compound, symmetry, case, method, remark, result
InGaZnO4 quenched into the amorphous state at 270 K ps⁻¹, -, "Zn atom (neighbours O at 1.93, 1.96, 2.17 and 2.38 Å; H at 1.66 Å; nearest metal In at 2.65 Å; 1.66 Å from the defect) at an O vacancy with one H 3.0 Å away (charge -1; as H on metal; the missing O was bonded to 1 In, 1 Ga and 1 Zn; the metals nearest to the vacant site are Zn at 1.6 Å, In at 2.0 Å, Ga at 2.5 Å, Zn at 3.1 Å and Zn at 3.5 Å)", LAK on r²SCAN geometries, "such values missed their lab check; a learned potential made the glass; it may ionize in a larger cell; metals trap two of the electrons, and in HSE06 such forms are almost never as stable as charge +1; includes a lasting rearrangement of the glass", QCC C_Q for Zn-67 44.7 MHz; asymmetry η_Q of the quadrupole coupling tensor 0.36
SiH(CH3)3* → Si(CH3)3* + H* on Ir(111) precovered with 1.9 hfac nm⁻², -, "1.61 nm² cell, hfac: hexafluoroacetylacetonate", harmonic transition-state theory on rev-vdW-DF2, "this method missed its lab check on clean surfaces' barriers; may be too fast, as any rise to the separated fragments isn't counted", log10 k_fwd (s⁻¹) at 200 °C 11.9; log10 k_fwd (s⁻¹) at 300 °C 11.9; log10 k_fwd (s⁻¹) at 400 °C 11.9
a-SiO2 surface with OH coverage of 4.1 nm⁻², -, "etch step (*O)SiF3 + Cl2(g) → *OCl + SiClF3(g) (Cl2 breaking the last Si-O back bond; once the site has reacted with 1 HF), Si site with initial Si-F bond lengths of 1.56, 1.57 and 1.58 Å and Si-O of 1.59 Å, cleavage of the 1.59 Å bond, 1.45 nm² surface cell", HSE06-D3(BJ)//r²SCAN+rVV10 with a CCSD(T) cluster correction, "not checked against measurements; one patch of a glass that a learned potential made; one site of one small amorphous model; the surface is metastable, as it has a lower form", adsorption energy E_ads before reaction (negative = exothermic) -0.33 eV; reaction energy ΔE_r (free reactants → free products) 1.60 eV; reaction energy before product desorption (relative to isolated reactants) 1.20 eV; desorption energy E_des of the volatile product 0.40 eV
cubic yttrium(III) oxide, #206, "Ca-for-Y substitution complexed with a Zr-for-Y substitution, charge +1, spin 1/2, on the Y site with 6 O at a mean 2.28 Å and the Y site with 6 O at a mean 2.28 Å, about C1 symmetry, nucleus: Ca with 6 O at 2.34 to 2.50 Å, part of the defect, 2.5 Å from the atom with the most spin", r²SCAN on HSE06 geometries, the isotropic part lacks core polarization, isotropic hyperfine coupling constant a_iso of ⁴³Ca 1.10 MHz; anisotropic ⁴³Ca hyperfine constant b (A∥ = a + 2b) -0.39 MHz
VN (vanadium mononitride), #187, In-for-N substitution, RPBE on r²SCAN geometries, not checked against measurements; a structure wasn't relaxed in its final electronic state, "defect formation energy of dissolved In, chemical potentials set by bulk In and N2 12.45 eV"
Ga3AlP4, P-43m, "Nb on Al's site, an ordered alloy", DD-RSH-CAM, a charge may not be stable, most positive thermodynamically stable charge state 2 e; q_min (lowest stable charge state) -1 e
Ge (germanium), -, "substitutional Ag, at the measured lattice, charge -2, spin 1/2, about Cs symmetry, nucleus: Ge with 4 Ge at 2.45 to 2.46 Å, 6.09 Å from the atom with the most spin, mean of 2 alike", r²SCAN on HSE06 geometries, probably depends on the cell's size; sensitive to the k-mesh, site spin magnetisation (Voronoi-cell integration) 0.033 electrons
B on Si's site with added H near the interface of Si3N4 on Si(001), -, 0.7 Å into the Si from interface 1, TASK, one site in one model; a metastable level in HSE06; includes a wider rearrangement of the stack; the same calculation in HSE06 missed its lab check, (-1/-2) charge transition level above the Si VBM 0.98 eV